Computed values

When C$_{20}$H$_{32}$Cl$_2$MnN$_4$O$_{12}$ (P$\bar{1}$) is calculated with r²SCAN+rVV10, the magnetic polarization J is 0.089 T.
We ran r²SCAN+rVV10 on RbAm2SbS8 (Cm) and found that its magnetic polarization J is 0.38 T and its Fermi-level spin polarization is 100 %.
When Na$_4$Ce$_3$ThS$_8$ (R$\bar{3}$m) is calculated with r2SCAN, the magnetic polarization J is 0.11 T and the Fermi-level spin polarization is 78 %.
We ran r²SCAN+rVV10 on LiInPaBr$_6$ (P$\bar{3}$1c) and found that its magnetic polarization J is 0.038 T.
We ran r²SCAN+rVV10 on Tl$_2$MnTi$_2$Se$_6$ (C2/m) and found that its magnetic polarization J is 0.21 T.
We ran r2SCAN on ScZrFeCu (F$\bar{4}$3m) and found that its magnetic polarization J is 0.088 T and its Fermi-level spin polarization is -33 %.
When La$_6$SnGe$_2$ (Immm) is calculated with r2SCAN, the magnetic polarization J is 0.097 T and the Fermi-level spin polarization is 22 %.
We ran r2SCAN on TaNbVRu (F-43m) and found that its magnetic polarization J is 0.14 T and its Fermi-level spin polarization is -71 %.
We ran r2SCAN on Rb$_2$CuPu$_3$O$_{12}$ (P$\bar{1}$) and found that its magnetic polarization J is 0.038 T.
We ran r2SCAN on Sc$_2$Ni$_{15}$Cu$_2$ (R$\bar{3}$m) and found that its magnetic polarization J is 0.35 T and its Fermi-level spin polarization is -67 %.
When TiTa$_4$S$_{10}$ (R3m) is calculated with r²SCAN+rVV10, the magnetic polarization J is 0.11 T and the Fermi-level spin polarization is -47 %.
When Ti$_{12}$ZnIn$_3$ (P4/mmm) is calculated with r2SCAN, the magnetic polarization J is 0.71 T and the Fermi-level spin polarization is 32 %.
We ran r2SCAN on MnPd$_6$Au$_2$ (C2/m) and found that its magnetic polarization J is 0.46 T and its Fermi-level spin polarization is -30 %.
We ran r2SCAN on Co$_3$Ni$_2$Rh (Fddd) and found that its magnetic polarization J is 1.38 T and its Fermi-level spin polarization is -64 %.
When GdY$_3$Ni$_4$ (Pm) is calculated with r2SCAN, the magnetic polarization J is 0.54 T and the Fermi-level spin polarization is 12 %.
We ran r2SCAN on Ti$_5$Te (P$\bar{6}$2m) and found that its magnetic polarization J is 0.015 T and its Fermi-level spin polarization is 3 %.